DFT results

When the reaction [C4H10O3P]* + Ru(tmm)(CO)3 → [C4H10O3P]Ru(tmm)(CO)2* + CO (Ru(tmm)(CO)3 = tricarbonyl(trimethylenemethane)ruthenium) at a full inhibitor layer of butylphosphonic acid (bound by BuPO3H2 → PC4H10O3* + ½ H2; 5.9 per nm²) on bare (110) face of molybdenum (1.54 nm² periodic slab model) is calculated with rev-vdW-DF2//r2SCAN+rVV10 (remark: not checked against measurements; from a constrained structure, not a true saddle), the transition-state energy (relative to the separated reactants) is 7.44 eV and the activation barrier (from the adsorbed state) is 7.70 eV.

We ran r2SCAN on r2SCAN+rVV10 geometries on the reaction P-O + H2 → P-H + H-O of one molecule with one P-O bond in borophosphosilicate glass (Si28B6P4O75, B:P:Si = 3:2:14) (single representative site, bond length 1.56 Å, bond angle 147° at the leaving O, nearest neighbors 4 O for the attacked P and 1 P and 1 Si for the leaving O) (remark: barely checked against measurements; the glass is a bond-switching model; probably about 0.2 eV too low, to judge by coupled cluster on molecules; the highest of 2 saddles; the H passes by way of another atom; a higher saddle may lie on the way) and found that its transition-state energy (relative to the free gas and the empty glass) is 2.28 eV and its activation barrier (from the molecule's lowest state beside the bond) is 2.31 eV.